Simulation summary

Within r2SCAN, NaLiAl₂Si₄O₁₂ [C2] (remark: doubtful: it includes the strain energy of another functional's geometry) is found to have a ΔE_mix vs. C2/c NaAlSi₂O₆ and C2/c LiAlSi₂O₆ of 5.519 meV/atom.